1. hexagonal Ir3 La7 (space group P63mc, #186): DFT-r2SCAN elastic stiffness constant C11 78.9 GPa, elastic stiffness constant C12 42.6 GPa, elastic stiffness constant C13 36.3 GPa, elastic stiffness constant C33 68.7 GPa, elastic stiffness constant C44 13.2 GPa
2. monoclinic P1 Sc4 Se1 Te2 (space group P2/m, #10): DFT-r2SCAN elastic stiffness constant C46 17.3 GPa
3. triclinic KMnCl3·2H2O (space group P-1, #2): r²SCAN+U elastic stiffness constant C24 0.3 GPa, elastic stiffness constant C25 1.4 GPa, elastic stiffness constant C26 1.2 GPa, elastic stiffness constant C34 1.7 GPa, elastic stiffness constant C35 1.7 GPa, elastic stiffness constant C36 3.0 GPa
4. monoclinic Bi3 Se2 Te2 (space group C2/m, #12): r²SCAN+rVV10 elastic stiffness constant C46 -1.4 GPa
5. orthorhombic Al5 Ni1 Rh1 Sr1 (space group Imm2, #44): DFT-r2SCAN elastic stiffness constant C44 36.4 GPa, elastic stiffness constant C55 51.8 GPa, elastic stiffness constant C66 70.8 GPa
6. monoclinic Ba1 Mg1 Zn1 (space group C2/m, #12): DFT-r2SCAN elastic stiffness constant C46 3.7 GPa
7. Ti4RhPd (space group P4/mmm): DFT-r2SCAN elastic stiffness constant C11 258 GPa, elastic stiffness constant C12 111 GPa, elastic stiffness constant C13 132 GPa, elastic stiffness constant C33 195 GPa, elastic stiffness constant C44 93.2 GPa, elastic stiffness constant C66 74.6 GPa
8. BeAlB (space group F-43m): DFT-r2SCAN elastic stiffness constant C11 394 GPa, elastic stiffness constant C12 21.5 GPa, elastic stiffness constant C44 119 GPa
9. monoclinic Ag1 Cu1 Sr3 (space group C2/m, #12): DFT-r2SCAN elastic stiffness constant C46 -0.1 GPa
10. SrBi5O9 (space group P1): r²SCAN+rVV10 elastic stiffness constant C11 101 GPa, elastic stiffness constant C12 68.9 GPa, elastic stiffness constant C13 25.0 GPa, elastic stiffness constant C22 122 GPa, elastic stiffness constant C23 30.5 GPa, elastic stiffness constant C33 71.3 GPa
11. tetragonal Pb1 S1 (space group I4/mmm, #139): r²SCAN+rVV10 (remark: elastically unstable) elastic stiffness constant C11 84.1 GPa, elastic stiffness constant C12 45.3 GPa, elastic stiffness constant C13 5.5 GPa, elastic stiffness constant C33 34.9 GPa, elastic stiffness constant C44 -10.5 GPa, elastic stiffness constant C66 59.4 GPa
12. Rh2Al (space group Cmcm): DFT-r2SCAN elastic stiffness constant C11 334 GPa, elastic stiffness constant C12 179 GPa, elastic stiffness constant C13 158 GPa, elastic stiffness constant C22 350 GPa, elastic stiffness constant C23 138 GPa, elastic stiffness constant C33 398 GPa
13. orthorhombic Ca1 Pt2 Y1 (space group Pmn21, #31): DFT-r2SCAN elastic stiffness constant C11 127 GPa, elastic stiffness constant C12 70.3 GPa, elastic stiffness constant C13 82.1 GPa, elastic stiffness constant C22 106 GPa, elastic stiffness constant C23 53.9 GPa, elastic stiffness constant C33 138 GPa
14. PuPO4 monazite: DFT-r2SCAN elastic stiffness constant C44 54.0 GPa, elastic stiffness constant C55 52.0 GPa, elastic stiffness constant C66 46.3 GPa, elastic stiffness constant C15 0.1 GPa, elastic stiffness constant C25 -19.6 GPa, elastic stiffness constant C35 -18.7 GPa
15. orthorhombic Ir2 Si1 Sn1 (space group Pmmn, #59): DFT-r2SCAN elastic stiffness constant C44 60.0 GPa, elastic stiffness constant C55 71.1 GPa, elastic stiffness constant C66 111 GPa
16. tetragonal In1 Mg1 Pt2 Sr1 (space group I-4m2, #119): DFT-r2SCAN elastic stiffness constant C11 110 GPa, elastic stiffness constant C12 59.7 GPa, elastic stiffness constant C13 75.7 GPa, elastic stiffness constant C33 145 GPa, elastic stiffness constant C44 25.4 GPa, elastic stiffness constant C66 30.7 GPa
17. HI3O8 (space group P21/c): r²SCAN+rVV10 elastic stiffness constant C44 18.9 GPa, elastic stiffness constant C55 23.4 GPa, elastic stiffness constant C66 22.1 GPa, elastic stiffness constant C15 6.8 GPa, elastic stiffness constant C25 -2.5 GPa, elastic stiffness constant C35 16.7 GPa
18. rhombohedral Pd1 Pt3 S8 (space group R-3m, #166): r²SCAN+rVV10 elastic stiffness constant C11 169 GPa, elastic stiffness constant C12 55.0 GPa, elastic stiffness constant C13 16.4 GPa, elastic stiffness constant C33 36.1 GPa, elastic stiffness constant C44 8.5 GPa, elastic stiffness constant C14 1.8 GPa
19. orthorhombic Ir3 Mg2 Nb1 (space group Cmmm, #65): DFT-r2SCAN elastic stiffness constant C11 346 GPa, elastic stiffness constant C12 96.6 GPa, elastic stiffness constant C13 131 GPa, elastic stiffness constant C22 339 GPa, elastic stiffness constant C23 136 GPa, elastic stiffness constant C33 276 GPa
20. monoclinic As4 Ca3 Ge2 (space group P21/c, #14): DFT-r2SCAN elastic stiffness constant C11 91.5 GPa, elastic stiffness constant C12 25.2 GPa, elastic stiffness constant C13 32.5 GPa, elastic stiffness constant C22 92.7 GPa, elastic stiffness constant C23 32.2 GPa, elastic stiffness constant C33 96.9 GPa
21. monoclinic Cr3 S2 Se2 (space group C2/m, #12): DFT-r2SCAN elastic stiffness constant C44 46.3 GPa, elastic stiffness constant C55 45.3 GPa, elastic stiffness constant C66 23.5 GPa, elastic stiffness constant C15 -10.0 GPa, elastic stiffness constant C25 4.4 GPa, elastic stiffness constant C35 -2.2 GPa
22. orthorhombic Co3 Fe2 Ni1 (space group Cmmm, #65): DFT-r2SCAN elastic stiffness constant C11 366 GPa, elastic stiffness constant C12 73.3 GPa, elastic stiffness constant C13 172 GPa, elastic stiffness constant C22 361 GPa, elastic stiffness constant C23 164 GPa, elastic stiffness constant C33 271 GPa
23. orthorhombic Co3 Ga2 Ge1 (space group Cmmm, #65): DFT-r2SCAN elastic stiffness constant C11 302 GPa, elastic stiffness constant C12 113 GPa, elastic stiffness constant C13 145 GPa, elastic stiffness constant C22 295 GPa, elastic stiffness constant C23 145 GPa, elastic stiffness constant C33 271 GPa
24. monoclinic C3 Hg1 K1 N3 S3 (space group P21/m, #11): DFT-r2SCAN elastic stiffness constant C46 1.1 GPa